Calculated properties

When ordered Si1.5Ge0.5C3 [Cm, monoclinic] (under uniaxial strain of +2.4% in the [100] direction) is calculated with DFT (r2SCAN), the median optical transition energy is 7.277 eV, the strain energy per atom is 9.620 meV/atom and the σ_uniaxial (tensile > 0) is 12.84 GPa.
We ran rev-vdW-DF2 on AuS2Cl [C2221, orthorhombic] (under uniaxial strain of +1% in the [100] direction) and found that its median optical transition energy is 2.165 eV, its strain energy per atom is 0.692 meV/atom and its σ_uniaxial (tensile > 0) is 0.976 GPa.